DFT results

(110)-oriented IrAgCs2Cl6 surface (Fm-3m, cubic), 14.2-Å-thick slab | sX-LDA | computed smallest direct gap: 1.737 eV